Q: What does ωB97M-V/C-PCM//B3LYP-D4 give for the aqueous cleavage of the Si-O bond of Si(OH)3-OB(OH)3⁻ (a cluster model of borosilicate glass) by water (3 further explicit waters, in pure water, an alternative to the lowest path found, associative path) (remark: this method missed its lab check)?
A: The Gibbs energy of activation at 25 °C taken as the largest increase from the reactants or any preceding minimum is 126.8 kJ/mol.

Q: What does LC-ωPBE-D3(BJ)/SMD//B3LYP-D4 give for acid hydrolysis of the Si–N bond in the silicon nitride cluster model Si(NH₂)₃-N(SiH₃)₂ by H₃O⁺ in aqueous solution (3 further explicit waters, etchant at 1 mol/L, associative path) (remark: this method missed its lab check; probably overstates the barrier, as another protonated group would leave first; ωB97M-V's Si-N barriers are far below those from measured etch rates)?
A: The Gibbs energy of activation at 25 °C taken as the largest increase from the reactants or any preceding minimum is 74.6 kJ/mol and the base-10 logarithm of the per-bond Eyring rate in s⁻¹ at 25 °C and an etchant concentration of 1 mol L⁻¹ is -0.3.

Task: estimate the ωB97M-V/SMD//B3LYP-D4 result for the aqueous cleavage of the Sn-O bond of Sn(OH)2F-OSn(OH)3 (a cluster model of SnO2) by water (3 further explicit waters, in pure water, hydrolysis) (remark: this method missed its lab check; the metal has fewer neighbors than in many solids, so may react far more easily than its film; the metal may hold too few waters; ωB97M-V's barriers on metals are below measured ones; forms with a further bridge, which can be much lower, were left out).
Answer: Gibbs energy of activation at 25 °C taken as the largest increase from the reactants or any preceding minimum 44.4 kJ/mol and log10 of the Eyring rate constant per bond (s⁻¹) in pure water at 25 °C 5.0

Q: What does PBE0-D3(BJ)/SMD//B3LYP-D4 give for the splitting of the Si–N linkage of Si(OSiH₃)₂(OH)-NHSiH₃ (a molecular model of silicon oxynitride) by a molecule of H₃PO₄ in aqueous media (3 further explicit waters, etchant at 1 mol/L, associative path) (remark: this method missed its lab check; ωB97M-V's Si-N barriers are far below those from measured etch rates)?
A: The Gibbs energy of activation at 25 °C taken as the largest increase from the reactants or any preceding minimum is 40.8 kJ/mol and the base-10 logarithm of the per-bond Eyring rate in s⁻¹ at 25 °C and an etchant concentration of 1 mol L⁻¹ is 5.6.

Q: What does r2SCAN-D4/SMD//B3LYP-D4 give for the cleavage of the Si–N bond of the silicon nitride cluster model Si(NHSiH₃)₂F-NHSiH₃ by HF in aqueous solution (3 further explicit waters, etchant at 1 mol/L, associative path) (remark: this method missed its lab check; ωB97M-V's Si-N barriers are far below those from measured etch rates)?
A: The Gibbs energy of activation at 25 °C taken as the largest increase from the reactants or any preceding minimum is 41.3 kJ/mol and the base-10 logarithm of the per-bond Eyring rate in s⁻¹ at 25 °C and an etchant concentration of 1 mol L⁻¹ is 5.5.

Q: What does ωB97M-V/C-PCM//B3LYP-D4 give for the aqueous cleavage of the Si-O bond of Si(CH3)(OH)2-OSiH3 (a cluster model of a low-k organosilicate) by OH⁻ with N(CH3)4⁺ (3 further explicit waters, etchant at 1 mol/L, its parts already together, associative path) (remark: this method missed its lab check)?
A: The Gibbs energy of activation at 25 °C taken as the largest increase from the reactants or any preceding minimum is 59.2 kJ/mol and the log10 of the Eyring rate constant per bond (s⁻¹) at 25 °C and 1 M preassociated etchant is 2.4.

Q: What does LC-ωPBE-D3(BJ)/SMD//B3LYP-D4 give for H₂O₂-mediated Ge–O bond scission in the GeO₂ model cluster GeCl(OH)₂-OGeH₃ in water without cleavage of the etchant's O–O bond (3 further explicit waters, etchant at 1 mol/L, associative path) (remark: this method missed its lab check)?
A: The Gibbs energy of activation at 25 °C taken as the largest increase from the reactants or any preceding minimum is 55.7 kJ/mol and the base-10 logarithm of the per-bond Eyring rate in s⁻¹ at 25 °C and an etchant concentration of 1 mol L⁻¹ is 3.0.

Task: estimate the ωB97M-V/C-PCM//B3LYP-D4 result for the aqueous cleavage of the Si-O bond of SiF3-OB(OH)3⁻ (a cluster model of borosilicate glass) by water (helped by H3PO4) (3 further explicit waters, etchant at 1 mol/L, an alternative to the lowest path found, associative path) (remark: this method missed its lab check; rough, as a constrained structure stands in for a saddle).
Answer: Gibbs energy of activation at 25 °C taken as the largest increase from the reactants or any preceding minimum 38.9 kJ/mol

Q: What does LC-ωPBE-D3(BJ)/SMD//B3LYP-D4 give for Ge-N scission by HF₂⁻ at an oxidized Ge nitride surface (aqueous, cluster model Ge(OH)₃-NHGe(OH)₃) (3 further explicit waters, etchant at 1 mol/L, an alternative to the lowest path found, associative path) (remark: this method missed its lab check)?
A: The Gibbs energy of activation at 25 °C taken as the largest increase from the reactants or any preceding minimum is 35.6 kJ/mol.

Q: What does LC-ωPBE-D3(BJ)/SMD//B3LYP-D4 give for aqueous-phase Si–N bond cleavage by H2O in the silicon nitride model cluster Si(NH₂)₃-NH₂ (3 further explicit waters, in pure water, associative path) (remark: this method missed its lab check; ωB97M-V's Si-N barriers are far below those from measured etch rates)?
A: The Gibbs energy of activation at 25 °C taken as the largest increase from the reactants or any preceding minimum is 72.1 kJ/mol and the log10 of the Eyring rate constant per bond (s⁻¹) in pure water at 25 °C is 0.2.

Q: What does ωB97M-V/C-PCM//B3LYP-D4 give for the aqueous-phase hydrolysis of the Si-N linkage by H₃O⁺ in the Si(NH₂)₃-NHSi(CH₃)₃ cluster representing SiCN (3 further explicit waters, etchant at 1 mol/L, associative path) (remark: this method missed its lab check; probably overstates the barrier, as another protonated group would leave first; ωB97M-V's Si-N barriers are far below those from measured etch rates)?
A: The Gibbs energy of activation at 25 °C taken as the largest increase from the reactants or any preceding minimum is 52.5 kJ/mol and the base-10 logarithm of the per-bond Eyring rate in s⁻¹ at 25 °C and an etchant concentration of 1 mol L⁻¹ is 3.6.

Q: What does ωB97M-V/C-PCM//B3LYP-D4 give for the aqueous cleavage of the Ge-Ge bond of GeH(GeH3)(OH)-GeH3 (a cluster model of germanium) by water (3 further explicit waters, in pure water, an alternative to the lowest path found, direct path with no adduct) (remark: this method missed its lab check; the vibrations don't confirm a saddle; ωB97M-V's barriers for Ge and SiGe are far above those from measured etch rates)?
A: The Gibbs energy of activation at 25 °C taken as the largest increase from the reactants or any preceding minimum is 154.1 kJ/mol.

Q: What does ωB97M-V/C-PCM//B3LYP-D4 give for the aqueous cleavage of the Ge-O bond of Ge(OH)3-OH by H2O2 (keeping its O-O bond) (3 further explicit waters, etchant at 1 mol/L, associative path) (remark: this method missed its lab check)?
A: The Gibbs energy of activation at 25 °C taken as the largest increase from the reactants or any preceding minimum is 69.0 kJ/mol and the base-10 logarithm of the per-bond Eyring rate in s⁻¹ at 25 °C and an etchant concentration of 1 mol L⁻¹ is 0.7.

Task: estimate the ωB97M-V/C-PCM//B3LYP-D4 result for the aqueous cleavage of the Ge-O bond of Ge(OH)3-OSiH3 (a cluster model of SiGe's oxide) by water (3 further explicit waters, in pure water, associative path) (remark: this method missed its lab check).
Answer: Gibbs energy of activation at 25 °C taken as the largest increase from the reactants or any preceding minimum 55.4 kJ/mol and log10 of the Eyring rate constant per bond (s⁻¹) in pure water at 25 °C 3.1

Q: What does ωB97M-V/SMD//B3LYP-D4 give for the cleavage of the Si–N bond of the silicon nitride cluster model Si(NH₂)₃-N(SiH₃)₂ by HF in aqueous solution (3 further explicit waters, etchant at 1 mol/L, associative path) (remark: this method missed its lab check; probably overstates the barrier, as another protonated group would leave first; ωB97M-V's Si-N barriers are far below those from measured etch rates)?
A: The Δ‡G at 25 °C (greatest increase from the reactants or any preceding local minimum, counting those off the path) is 74.5 kJ/mol and the base-10 logarithm of the per-bond Eyring rate in s⁻¹ at 25 °C and an etchant concentration of 1 mol L⁻¹ is -0.3.

Q: What does ωB97M-V/SMD//B3LYP-D4 give for the aqueous cleavage of the Si-O bond of SiF3-OH by water (3 further explicit waters, in pure water, associative path) (remark: this method missed its lab check)?
A: The Gibbs energy of activation at 25 °C taken as the largest increase from the reactants or any preceding minimum is 20.4 kJ/mol and the log10 of the Eyring rate constant per bond (s⁻¹) in pure water at 25 °C is 9.2.

Q: What does r2SCAN-D4/SMD//B3LYP-D4 give for the aqueous cleavage of the Si-C bond of Si(OH)3-CH2CH2SiH3 (a cluster model of SiC or SiCO) by HF (3 further explicit waters, etchant at 1 mol/L, associative path) (remark: this method missed its lab check)?
A: The Gibbs energy of activation at 25 °C taken as the largest increase from the reactants or any preceding minimum is 148.7 kJ/mol and the base-10 logarithm of the per-bond Eyring rate in s⁻¹ at 25 °C and an etchant concentration of 1 mol L⁻¹ is -13.3.

Q: What does LC-ωPBE-D3(BJ)/SMD//B3LYP-D4 give for the Ge(GeH₃)(OH)₂-H + H₂O₂ reaction (Ge–H oxidation, aqueous, Ge cluster model) (3 further explicit waters, etchant at 1 mol/L, one-step oxidation) (remark: this method missed its lab check; B3LYP-D4 and ωB97M-V disagree, so the saddle may be misplaced; ωB97M-V's barriers for Ge and SiGe are far above those from measured etch rates)?
A: The Gibbs energy of activation at 25 °C taken as the largest increase from the reactants or any preceding minimum is 188.0 kJ/mol and the base-10 logarithm of the per-bond Eyring rate in s⁻¹ at 25 °C and an etchant concentration of 1 mol L⁻¹ is -20.1.

Q: What does LC-ωPBE-D3(BJ)/SMD//B3LYP-D4 give for the cleavage by aqueous OH⁻ of the Si–N bond in the hydrogen-rich nitride or polysilazane cluster model SiH₂(NH₂)-NHSiH₃ (3 further explicit waters, etchant at 1 mol/L, an alternative to the lowest path found, associative path) (remark: this method missed its lab check; ωB97M-V's Si-N barriers are far below those from measured etch rates)?
A: The Gibbs energy of activation at 25 °C taken as the largest increase from the reactants or any preceding minimum is 54.4 kJ/mol.

Task: estimate the ωB97M-V/C-PCM//B3LYP-D4 result for aqueous silicon–hydrogen bond oxidation in the Si(GeH₃)F₂–H cluster model of SiGe with HO₂⁻ as the oxidizing agent (3 further explicit waters, etchant at 1 mol/L, multistep oxidation) (remark: this method missed its lab check; probably too high, as this functional overestimates saddles with a long O-O bond).
Answer: Gibbs energy of activation at 25 °C taken as the largest increase from the reactants or any preceding minimum 80.9 kJ/mol and base-10 logarithm of the per-bond Eyring rate in s⁻¹ at 25 °C and an etchant concentration of 1 mol L⁻¹ -1.4

Q: What does r2SCAN-D4/SMD//B3LYP-D4 give for the aqueous cleavage of the B-O bond of [B(OH)2F-OSiH3]⁻ (a cluster model of borosilicate glass) by H3PO4 (3 further explicit waters, etchant at 1 mol/L, dissociative path) (remark: this method missed its lab check)?
A: The Gibbs energy of activation at 25 °C taken as the largest increase from the reactants or any preceding minimum is 34.2 kJ/mol and the base-10 logarithm of the per-bond Eyring rate in s⁻¹ at 25 °C and an etchant concentration of 1 mol L⁻¹ is 6.8.

Q: What does ωB97M-V/SMD//B3LYP-D4 give for the breaking of the Si-Ge bond in a cluster model of SiGe, SiH(GeH₃)F-GeH₃, on reaction with HF in the aqueous phase (3 further explicit waters, etchant at 1 mol/L, associative path) (remark: this method missed its lab check; ωB97M-V's barriers for Ge and SiGe are far above those from measured etch rates)?
A: The Gibbs energy of activation at 25 °C taken as the largest increase from the reactants or any preceding minimum is 78.6 kJ/mol, the base-10 logarithm of the per-bond Eyring rate in s⁻¹ at 25 °C and an etchant concentration of 1 mol L⁻¹ is -1.0 and the Eyring log(k_2/M⁻¹ s⁻¹) per bond at 25 °C and infinite dilution is -1.0.

Q: What does r2SCAN-D4/SMD//B3LYP-D4 give for the aqueous cleavage of the Si-O bond of Si(CH=CH2)(OH)2-OSiH3 (a cluster model of a low-k film or a silane's monolayer) by HF2⁻ (3 further explicit waters, etchant at 1 mol/L, associative path) (remark: this method missed its lab check)?
A: The Gibbs energy of activation at 25 °C taken as the largest increase from the reactants or any preceding minimum is 41.8 kJ/mol and the base-10 logarithm of the per-bond Eyring rate in s⁻¹ at 25 °C and an etchant concentration of 1 mol L⁻¹ is 5.5.

Task: estimate the ωB97M-V/SMD//B3LYP-D4 result for the aqueous cleavage of the Si-O bond of SiF-O at a corner of the cage Si4O6, whose other corners bear H (a cluster model of SiO2) by F⁻ (3 further explicit waters, etchant at 1 mol/L, associative path) (remark: this method missed its lab check; rough, as its top isn't a saddle).
Answer: Gibbs energy of activation at 25 °C taken as the largest increase from the reactants or any preceding minimum 42.9 kJ/mol and base-10 logarithm of the per-bond Eyring rate in s⁻¹ at 25 °C and an etchant concentration of 1 mol L⁻¹ 5.3